Calculated properties

With r2SCAN, we obtain for the (001) Au$_{2}$Al surface [Pnma] (13.3 Å film) a mean distance to the closest neighbouring atom of 2.623 Å, a film thickness t from the outermost nuclear positions of 12.08 Å and a min. internuclear distance of 2.591 Å. Calculations on a free-standing 2D crystal of ordered W$_{0.5}$Mo$_{0.5}$S$_{0.5}$Se$_{1.5}$ [P2/m] (1 layer) with HSE06+D3 yield a mean distance to the closest neighbouring atom of 2.451 Å, a thickness between the outermost atoms of 3.366 Å, a unit-cell edge length a of 3.235 Å and a unit-cell edge length b of 5.600 Å. With HSE06+D3, we obtain for a free-standing 2D crystal of TlAu$_{3}$O$_{6}$ [C2/m] (2 layers) a mean distance to the closest neighbouring atom of 1.999 Å, a thickness between the outermost atoms of 5.210 Å and a mean layer spacing of 3.642 Å. Calculations on the (10-10) surface of Pd2NiTe6 [P-31m] (6.0 Å film) with r2SCAN yield a mean distance to the closest neighbouring atom of 2.576 Å, a film thickness t from the outermost nuclear positions of 3.746 Å and a min. internuclear distance of 2.549 Å. With r2SCAN, we obtain for the (100) TiRhCu$_{2}$ surface [I4/mmm] (7.1 Å film) a mean distance to the closest neighbouring atom of 2.454 Å, a film thickness t from the outermost nuclear positions of 5.275 Å and a min. internuclear distance of 2.393 Å. With HSE06, we obtain for the (100) Cs$_{2}$PbCl$_{2}$At$_{2}$ surface [I4/mmm] (14.1 Å film) a mean distance to the closest neighbouring atom of 3.185 Å, a film thickness t from the outermost nuclear positions of 11.53 Å and a min. internuclear distance of 2.736 Å. With PBEsol, we obtain for a thin film exposing the (110) face of TiV$_{2}$ (about 9 Å thick, with Hf for the outermost Ti) a mean distance to the closest neighbouring atom of 2.463 Å, a thickness between the outermost atoms of 6.818 Å and a d$_{NN}$ between a substituted site and the rest of the film of 2.755 Å. Calculations on the (10$\bar{1}$1) Rh$_{3}$Sn$_{4}$ surface [R$\bar{3}$m] (10.5 Å film) with r2SCAN yield a mean distance to the closest neighbouring atom of 2.641 Å, a film thickness t from the outermost nuclear positions of 8.912 Å and a min. internuclear distance of 2.600 Å. With r2SCAN, we obtain for the (110) Pt$_{4}$AuCu surface [P4/mmm] (9.8 Å film) a mean distance to the closest neighbouring atom of 2.690 Å, a film thickness t from the outermost nuclear positions of 8.222 Å and a min. internuclear distance of 2.604 Å. Calculations on the (11$\bar{2}$0) KRhSe$_{2}$ surface [R$\bar{3}$m] (3.9 Å film) with r2SCAN yield a mean distance to the closest neighbouring atom of 2.607 Å, a film thickness t from the outermost nuclear positions of 3.054 Å and a min. internuclear distance of 2.390 Å. With PBEsol, we obtain for a thin film exposing the (010) face of In$_{5}$Ge (about 8 Å thick, with Sn for the outermost In) a mean distance to the closest neighbouring atom of 3.047 Å, a thickness between the outermost atoms of 5.181 Å and a d$_{NN}$ between a substituted site and the rest of the film of 3.098 Å. With r2SCAN, we obtain for the (11$\bar{2}$0) ordered Hg$_{0.5}$Zn$_{0.5}$S$_{0.75}$Te$_{0.25}$ surface [P3m1] (8.1 Å film) a mean distance to the closest neighbouring atom of 2.396 Å, a film thickness t from the outermost nuclear positions of 7.704 Å and a min. internuclear distance of 2.259 Å. With r2SCAN, we obtain for the (001) WRu$_{12}$ surface [Im$\bar{3}$] (7.1 Å film) a mean distance to the closest neighbouring atom of 2.465 Å, a film thickness t from the outermost nuclear positions of 5.892 Å and a min. internuclear distance of 2.440 Å. Calculations on the (0001) surface of TaRh3 [R-3m] (17.7 Å film) with r2SCAN yield a mean distance to the closest neighbouring atom of 2.652 Å, a film thickness t from the outermost nuclear positions of 15.48 Å and a min. internuclear distance of 2.587 Å. Calculations on the (010) In$_{6}$Ga$_{2}$Bi surface [C2/m] (9.4 Å film) with PBEsol yield a mean distance to the closest neighbouring atom of 3.075 Å, a film thickness t from the outermost nuclear positions of 7.264 Å and a min. internuclear distance of 2.957 Å. With r2SCAN, we obtain for the (100) surface of BaAuIn2Ge [I4mm] (9.3 Å film) a mean distance to the closest neighbouring atom of 2.858 Å, a film thickness t from the outermost nuclear positions of 7.524 Å and a min. internuclear distance of 2.558 Å. Calculations on the (110) surface of TaFe4Al3 [P4/mmm] (10.3 Å film) with r2SCAN (remark: doubtful) yield a mean distance to the closest neighbouring atom of 2.498 Å, a film thickness t from the outermost nuclear positions of 9.348 Å and a min. internuclear distance of 2.362 Å. Calculations on the (010) Sc$_{4}$BBrCl$_{4}$ surface [C2/m] (5.3 Å film) with r2SCAN yield a mean distance to the closest neighbouring atom of 2.415 Å, a film thickness t from the outermost nuclear positions of 4.041 Å and a min. internuclear distance of 2.179 Å. Calculations on the (100) TaPd$_{2}$ surface [Immm] (5.7 Å film) with r2SCAN yield a mean distance to the closest neighbouring atom of 2.651 Å, a film thickness t from the outermost nuclear positions of 4.268 Å and a min. internuclear distance of 2.601 Å. With HSE06, we obtain for the (11$\bar{2}$0) Cs$_{5}$AuAs$_{2}$ surface [R$\bar{3}$m] (6.1 Å film) a mean distance to the closest neighbouring atom of 3.085 Å, a film thickness t from the outermost nuclear positions of 3.983 Å and a min. internuclear distance of 2.498 Å. With rev-vdW-DF2, we obtain for a free-standing 2D crystal of VCl$_{3}$ [R$\bar{3}$] (1 layer) a mean distance to the closest neighbouring atom of 2.369 Å, a thickness between the outermost atoms of 2.728 Å and a unit-cell edge length a of 5.939 Å. With r2SCAN, we obtain for the (100) surface of PdCuGa [I4mm] (4.6 Å film) a mean distance to the closest neighbouring atom of 2.540 Å, a film thickness t from the outermost nuclear positions of 3.247 Å and a min. internuclear distance of 2.512 Å. With r2SCAN, we obtain for the (100) CaZn$_{2}$AlSi surface [I$\bar{4}$m2] (6.0 Å film) a mean distance to the closest neighbouring atom of 2.620 Å, a film thickness t from the outermost nuclear positions of 4.342 Å and a min. internuclear distance of 2.413 Å. With r2SCAN, we obtain for the (10$\bar{1}$0) Y$_{3}$AuAl$_{3}$Ge$_{2}$ surface [P$\bar{6}$2m] (18.1 Å film) a mean distance to the closest neighbouring atom of 2.766 Å, a film thickness t from the outermost nuclear positions of 17.05 Å and a min. internuclear distance of 2.639 Å. Calculations on the (110) SrMg$_{2}$CrN$_{4}$ surface [Pmn2$_{1}$] (8.8 Å film) with HSE06 yield a mean distance to the closest neighbouring atom of 1.887 Å, a film thickness t from the outermost nuclear positions of 8.242 Å and a min. internuclear distance of 1.673 Å. Calculations on a thin film exposing the (110) face of Ta$_{8}$Zn (about 14 Å thick, with Ti for the outermost Ta) with PBEsol yield a mean distance to the closest neighbouring atom of 2.722 Å, a thickness between the outermost atoms of 11.02 Å and a d$_{NN}$ between a substituted site and the rest of the film of 2.673 Å. Calculations on a sheet of MoReS3Te [Pm] (2 layers) with r2SCAN+D3(BJ) yield a mean distance to the closest neighbouring atom of 2.434 Å, a thickness between the outermost atoms of 10.01 Å and a mean layer spacing of 6.457 Å. With PBEsol, we obtain for the (101) FeBi$_{2}$ surface [I4/mcm] (10.9 Å film) a mean distance to the closest neighbouring atom of 2.650 Å, a film thickness t from the outermost nuclear positions of 9.226 Å and a min. internuclear distance of 2.423 Å. Calculations on the (001) surface of NbW6Mo5 [Immm] (20.1 Å film) with r2SCAN yield a mean distance to the closest neighbouring atom of 2.705 Å, a film thickness t from the outermost nuclear positions of 17.86 Å and a min. internuclear distance of 2.651 Å. With PBEsol, we obtain for the (100) RbO$_{8}$ surface [C2/m] (7.0 Å film) a mean distance to the closest neighbouring atom of 1.421 Å, a film thickness t from the outermost nuclear positions of 5.002 Å and a min. internuclear distance of 1.224 Å. Calculations on the (110) surface of Ta3V [Fm-3m] (4.5 Å film) with r2SCAN yield a mean distance to the closest neighbouring atom of 2.596 Å, a film thickness t from the outermost nuclear positions of 2.199 Å and a min. internuclear distance of 2.565 Å. Calculations on the (100) Ti$_{2}$TaRu$_{3}$ surface [Cmmm] (8.7 Å film) with r2SCAN yield a mean distance to the closest neighbouring atom of 2.604 Å, a film thickness t from the outermost nuclear positions of 6.680 Å and a min. internuclear distance of 2.534 Å.